Simulation summary

Formula  Case  Theory  Remark  Result
(001) surface of SnF4  reaction Sn(acac)3* + F* + Sn(acac)2(g) → Sn(acac)4* + SnF(acac)(g) at a top Sn atom (originally bonded to 6 F), 1.65 nm² cell  rev-vdW-DF2//r2SCAN+rVV10  not checked against measurements; a state is an ion pair, not a neutral adsorbed molecule; a state may be metastable; crowded by its periodic images  reaction energy ΔE for taking up the ligand 0.01 eV
aluminum atom replacing selenium in a free-standing 2H-WSe2 monolayer  -  r2SCAN+rVV10  -  charge state with the lowest formation energy at midgap EF 0.00 e
CH3C(C)CC(CH2)CH2* + O* → CH3C(C)CC(CH)CH2* + OH* step on the (10-15) surface of Ru  -  harmonic transition-state theory on rev-vdW-DF2  this method missed its lab check on barriers  log10 of the forward rate constant in s⁻¹ at 200 °C, per site at unit coverages -1.8; log10 of the forward rate constant in s⁻¹ at 300 °C, per site at unit coverages 0.9; log10 of the forward rate constant in s⁻¹ at 400 °C, per site at unit coverages 2.8; base-10 logarithm of the per-site reverse rate constant in s⁻¹ at 300 °C and unit coverages 3.0
Si–O bond cleavage by HF in the low-k organosilicate cluster model Si(CH3)(OH)2-OSi(OH)3 in aqueous solution  3 further explicit waters, etchant at 1 mol/L, associative path  ωB97M-V/C-PCM//B3LYP-D4  this method missed its lab check  Gibbs free energy of association of the separated reactants into the reactant complex at 25 °C 24.0 kJ mol⁻¹; first transition-state free energy referenced to the reactants at infinite separation (silicon–fluorine bond formation, 25 °C) 79.9 kJ mol⁻¹; Gibbs free energy of the intermediate (adduct) relative to the separated reactants at 25 °C 56.3 kJ mol⁻¹; G(TS2) − G(separated reactants) for Si–O bond breaking with H transfer at 25 °C 60.0 kJ mol⁻¹; G(product complex) − G(separated reactants) at 25 °C 8.4 kJ mol⁻¹
interstitial H in a stack of orthorhombic Hf0.5Zr0.5O2 between TiN(111) electrodes  1.8 Å from the electrode's outer plane at interface 2, 6.3×10¹³ per cm²  PBEsol  one site in one model; the oxide holds a little charge at the Fermi level; only its sign was checked against measurements  ΔΦB,n (> 0 when the effective work function increases) 0.04 eV
amorphous SiO2 with 4.1 OH per nm²  reaction O-H* + Ru(C6H6)(chd) → O-Ru(C6H6)(chd·H)* (Ru(C6H6)(chd) = (benzene)(1,3-cyclohexadiene)ruthenium) at a full inhibitor layer of acetic acid (bound by AcOH + OH* → C2H3O2* + H2O; 3.4 per nm²), 1.45 nm² cell  r2SCAN+rVV10  not checked against measurements; a spectator ligand has slipped on or left its metal; one patch of a glass that a learned potential made; the slab has a lower form  ETS relative to the separated reactants 1.92 eV; activation barrier from the adsorbed state 2.66 eV; ETS(inhibited) − ETS(uninhibited), each at its best site 2.25 eV; reaction energy from the separated reactants to the adsorbed products 0.58 eV
tetragonal (P42/nmc) ZrO2 with Ca on 3.12% of the cation sites and Mo on 3.12% of the cation sites  stress-free, one quasi-random Zr30CaMoO64 cell  r2SCAN  not checked against measurements  mean electronic dielectric constant 5.08
the gas-phase ion-pair formation e⁻ + Si2H5Cl → SiH3SiHCl⁺ + H⁻ + e⁻  parent molecule: chlorodisilane  ωB97M-V//ωB97X-D3(BJ)  not checked against measurements  reaction threshold energy from thermochemistry at 0 K 10.27 eV
amorphous oxide of In and Zn in the atomic ratio 1:1  O atom (bonded to 2 In and 2 Zn at 1.95 to 2.18 Å), defect-free, quenched sample 4  HSE06 on r2SCAN geometries  such values missed their lab check; a learned potential made the glass; the sign means little, as η is near 1  ¹⁷O quadrupolar coupling constant C_Q -1.57 MHz
the gas-phase dissociative electron attachment e⁻ + RuI(CO)2 → Ru(CO)2 + I⁻  -  ωB97M-V//ωB97X-D3(BJ)  not checked against measurements  reaction threshold energy from thermochemistry at 0 K -0.11 eV
Si₂Ge≡Si• defect at a HfO2/SiO2 dielectric on Si0.75Ge0.25(001) pseudomorphic to Si  0.5 Å into the Si0.75Ge0.25 from interface 1, the upper (001) face of Si0.75Ge0.25 against SiO2, Fermi level at the VBM of Si0.75Ge0.25, against H2 molecules  r2SCAN  one site in one model; not checked against measurements  formation energy relative to the H-passivated site (q = +1) 1.40 eV; formation energy relative to the H-passivated site (q = 0) 1.14 eV; formation energy relative to the H-passivated site (q = -1) 1.48 eV
TiN(111) with a mixed O/OH termination (O:OH = 2:1) filling all sites of the next N layer  Mo atom (bonded to H and 5 Cl, and to Ti of the surface) of intact adsorbed MoCl5, coverage 1.08 per nm²  RPBE ΔSCF on r2SCAN+rVV10 geometries  not checked against measurements; an idealized termination; may be in another magnetic state; a bond of the surface opens; less sure for a transition metal in a compound  Mo 3d5/2 core-level shift vs. Mo bonded to 6 C in gaseous molybdenum hexacarbonyl (adsorbate-free surface work function added) -3.33 eV
Cu(111) (clean surface)  C atom (bonded to O and 2 C, and to Cu of the surface; C-O 1.44 Å, C-C 1.47 to 1.52 Å, C-surface Cu 2.05 Å) of intact adsorbed hexafluoroacetylacetone (enol), coverage 1.14 per nm²  r2SCAN+rVV10  -  vertical position with respect to the top non-H surface atom prior to adsorption 2.0 Å
isolated neutral Ge–I diatomic system  lowest electronic state found, head-on collision, by centre-of-mass energy  scalar-relativistic ωB97M-V  not checked against measurements  classical turning point at 1 eV 1.939 Å; classical turning point at 3 eV 1.856 Å; classical turning point at 10 eV 1.680 Å; classical turning point at 30 eV 1.448 Å; classical turning point at 100 eV 1.153 Å; classical turning point at 300 eV 0.905 Å
amorphous oxide of Ga and Zn in the atomic ratio 1:2  Ga atom (neighbours O at 1.92, 1.93, 1.95 and 1.97 Å; H at 1.68 Å; nearest metal Zn at 2.96 Å; 1.68 Å from the defect) at an O vacancy holding one H (charge +1; as H on metal; the missing O was bonded to 1 Ga and 3 Zn; nearest metals Ga at 1.8 Å, Zn at 1.9 Å, Zn at 2.4 Å, Zn at 3.0 Å and Zn at 3.2 Å)  r2SCAN ΔSCF  not checked against measurements; a learned potential made the glass; without the cell's charged background, about 0.2 eV higher per unit of positive charge  ΔBE(Ga 2p) relative to the Ga mean in the defect-free film -0.02 eV
gas-phase dissociation SiBr(NMe2)3⁺ → SiBr(NMe2)2 + NMe2⁺  -  ωB97M-V//ωB97X-D3(BJ)  not checked against measurements; a ground state's spin is unsure; the ion is taken intact, though it has a lower isomer  dissociation energy D_0 5.40 eV
vacancy-compensated Mg-doped Pca2₁ Hf0.5Zr0.5O2, Mg on 3.12% of cation sites and vacancies on 1.56% of O sites  (001) film at +2% biaxial strain, one quasi-random Zr16Hf15MgO63 cell, lowest unconstrained path found for polarization reversal in 32 formula units  HSE06 on r2SCAN+rVV10 geometries  not checked against measurements; the path passes a structure below both polar states; its saddle is one of uniform reversal  polarization switching barrier 10.3 meV per formula unit
amorphous In-Ga-Zn oxide (In:Ga:Zn = 1:4:1)  Ga atom (neighbours O at 1.83, 1.84, 1.88 and 1.92 Å; nearest metal Ga at 3.10 Å; 4.45 Å from the defect) at an O vacancy holding one H (charge 0; as H on metal; the missing O was bonded to 2 Ga and 1 Zn; nearest metals Ga at 1.8 Å, Ga at 2.0 Å, Zn at 2.1 Å, Ga at 2.9 Å and Ga at 3.6 Å)  LAK on r2SCAN geometries  a learned potential made the glass; it may ionize in a larger cell; this form is never the stable one in HSE06  spin-up minus spin-down s-electron count in the atomic PAW sphere 0.009 electrons; l = 1 projected spin population in the atom's PAW augmentation sphere 0.006 electrons; on-site d spin population (PAW sphere) 0.001 electrons
gaseous NbCl5(AsH3)  name: (arsine)pentachloroniobium  r2SCAN-D4//ωB97X-D3(BJ)  not checked against measurements; DFT may falsely share the charge between the ion's pieces  adiabatic ionisation potential (AIP) for forming the cation as weakly bound fragments 8.97 eV
amorphous InGaZnO4 (cooled at 3 K/ps)  O atom (bonded to 2 In, 1 Ga and 1 Zn; to 1 In, 1 Ga and 1 Zn without the defect; 3.50 Å from the defect) at interstitial H (charge -1; as a hydroxyl; nearest metals Zn at 2.5 Å, Zn at 2.6 Å, Ga at 2.7 Å, Zn at 2.8 Å and Ga at 3.2 Å)  HSE06 on r2SCAN geometries  such values missed their lab check; a learned potential made the glass; metals trap two of the electrons, and in HSE06 such forms are almost never as stable as charge +1; includes a lasting rearrangement of the glass  ¹⁷O quadrupolar coupling constant C_Q 1.43 MHz
bare Rh(111)  surface Rh atom (bonded to 9 Rh, and to Si of the adsorbate; 0.1 Å above the adsorbate-free surface's top heavy atom; one of 3 alike) beside reacted SiI4 (split into ISi (on Rh) and 3 × I (on Rh)), coverage 1.01 per nm²  RPBE ΔSCF on r2SCAN+rVV10 geometries  its lab check passed, but had no case like this; other products may be lower  binding energy of the Rh 3d5/2 photoemission line (zero at the Fermi level, calibrated using one measured line) 306.89 eV; XPS chemical shift of Rh 3d5/2 from the substrate component -0.33 eV
a-In–Ga–Zn–O with cation ratio In:Ga:Zn = 3:1:2  O atom (bonded to 3 In at 1.99 to 2.19 Å), defect-free, quenched sample 4  HSE06 on r2SCAN geometries  such values missed their lab check; a learned potential made the glass  ¹⁷O quadrupolar coupling constant C_Q -5.42 MHz
gas-phase ion-pair formation e⁻ + SiMe3(OCH2CF3) → SiMe3⁺ + OCH2CF3⁻ + e⁻  -  r2SCAN-D4//ωB97X-D3(BJ)  not checked against measurements  reaction threshold energy from thermochemistry at 0 K 8.75 eV
decomposition of chemisorbed or physisorbed AlFI to surface-bound AlF and I on Al/Co-terminated CoAl(110)  -  optB88-vdW//rev-vdW-DF2  the same calculation in rev-vdW-DF2 missed its lab check; a bond is so stretched that an adsorbate may be little more than its pieces  energy barrier for the surface reaction from the adsorbed initial state 0.20 eV